KLaTl₂I₆ in R3, #146 was studied in r2SCANh, where its calculated minimum direct band gap equals 4.121 eV.